Calculated properties

* Ba2Sr2Sn3Si5 [Cm, monoclinic]: r2SCAN shortest distance from Ba to its first shell of neighbours 3.141 Å, longest distance from Ba to its first shell of neighbours 3.479 Å
* BaSrIrO4 [I4mm, tetragonal]: PBEsol (remark: doubtful) shortest distance from Ba to its first shell of neighbours 2.508 Å, longest distance from Ba to its first shell of neighbours 2.832 Å
* 6H-Ba4Ta2O9 [P63/m, hexagonal], +2.4% biaxial strain in the (0001) plane, other dimensions held: PBEsol (remark: doubtful) shortest distance from Ba to its first shell of neighbours 2.652 Å
* Ba2HfO4 [I4/mmm, tetragonal], at 8 GPa: PBE (remark: doubtful) shortest distance from Ba to its first shell of neighbours 2.590 Å